Computed values

Within PBEsol+SOC, the (100) facet of CdVO3 (No. 62) (7.1 Å film) is found to have a largest spin moment on one atom of 0.930 μB and a largest orbital moment on one atom, in size of 0.015 μB.

CoNiCuSi (No. 216) was studied in LDA (remark: doubtful), where its largest spin moment on one atom equals 0.000 μB.

Within LDA, potassium nickel trichloride (No. 12) is found to have a largest spin moment on one atom of 1.361 μB.

Na2FeSe2 (Ibam) was studied in vdW-DF2 (remark: not the ground state), where its largest spin moment on one atom equals 3.339 μB.

The (11-20) facet of PtNiF2 (No. 166) (7.0 Å film) was studied in HSE06, where its largest spin moment on one atom equals 1.779 μB.

TiHf2NbO8 (No. 35) was studied in HISS, where its largest spin moment on one atom equals 0.764 μB.

N substituting for O (3-fold site) in CaH12O6Cl2 (P321) (1 in 12) was studied in r²SCAN (remark: doubtful: the result may have an error that comes from the set-up or the analysis), where its largest spin moment on one atom equals 0.318 μB.

Within GGA-PBEsol, nickel selenite (No. 62) (remark: not the ground state) is found to have a largest spin moment on one atom of 1.580 μB. In experiments on NiSeO3 (Pnma), the ordered moment is 2.11 μB (perovskite, for Ni, 2.3 K, neutron powder diffraction).

Within HSEsol, the (100) facet of EuFCl (No. 129) (4.0 Å film) is found to have a largest spin moment on one atom of 6.736 μB.

AmP (Fm-3m) was studied in HSEsol, where its largest spin moment on one atom equals 5.944 μB.

Within r²SCAN, the (110) facet of zircon-type TmCrO4 (5.0 Å film) is found to have a largest spin moment on one atom of 1.829 μB.

Within r²SCAN, a Ru_Te center in alpha-tellurium dioxide (No. 92) (1 in 8) (remark: doubtful: differences from other cells or methods may come from unequal k-meshes, smearings or other settings) is found to have a largest spin moment on one atom of 1.266 μB.

Within LDA, a v_Ge[0] center (next to 3 Te) in Ge2Bi2STe4 (No. 160) (36-atom cell) is found to have a largest spin moment on one atom of 0.001 μB.

CrSbSe (P213) was studied in HSE06, where its largest spin moment on one atom equals 3.270 μB.

iridium tetrafluoride (No. 43) was studied in HSE06, where its largest spin moment on one atom equals 0.556 μB.

A neutral Ni-on-S antisite in NiSO4 (Cmcm) (36-atom cell) was studied in r²SCAN (remark: not the ground state), where its largest spin moment on one atom equals 1.719 μB.